Calculated properties

DFT-PBE gives the (110) surface of PbSn4Se5 [I4/mmm] (9.0 Å film) a conduction band minimum below the vacuum level of 3.82 eV. optB88-vdW predicts that the neutral point defect V_In (site 2 of 2) in ScIn₂AlO₆ [R3] (40-atom simulation cell) has a calculated widest gap in the density of states around E_F of 2.604 eV and a calculated occupied-unoccupied gap of 0.000 eV. MACE-MPA-0 (machine-learned potential) predicts that the point defect Mo_Fe (site 1 of 2) in Fe₂CoNiB₄ [Pm] (1/8 substitution) has a substitution energy of 0.63 eV. DFT-r2SCAN gives Mn₂AlAs (100) [P2₁] (9.4 Å thick layer) (remark: doubtful: it includes the strain energy of another functional's geometry) a surface energy σ of 1.09 J/m^2. DFT-PBEsol predicts that Ti2SiGe [Pmmm] has a lattice constant a of 3.629 Å, a length of lattice vector b of 3.769 Å and a lattice parameter c of 4.343 Å. rSCAN gives the (100) surface plane of lautite (CuAsS) (11.3 Å thick layer) a conduction band minimum below the vacuum level of 4.22 eV. vdW-DF-cx gives Ba6N2AsP [Fm-3m] a V/N of 30.5 Å³/atom. DFT-PBEsol gives AgAl (11-20) [P-6m2] (5.8 Å thick layer) a surface energy σ of 1.05 J/m^2.